First-principles data

Compound, Case, Functional, Remark, Result
an interstitial N2 molecule in amorphous Ga-Zn oxide (Ga:Zn = 5:1), mean over sites beside voids, HSE06 hybrid DFT, a learned potential made the glass; not checked against measurements; a lower hop is often missed; one hop doesn't show how mobile it is, "barrier height of the easiest single hop of N₂ to a new site, charge state 0 1.82 eV"
one oxygen atom introduced into the amorphous Zr₄₁Si₁₁N₄₈ structure, "mean over cells, without zero-point energy", PBEsol on rescaled r2SCAN geometries, "not checked against measurements; a most stable site has a host atom moved to another place, and a lower one may have been missed; the glass itself settled at a site, which makes this unsure; a site's energy may be too low, if the glass itself settled; a learned potential made the glass", "solution energy per atom at the energetically most favourable site, relative to spin-triplet O₂(g) -4.91 eV"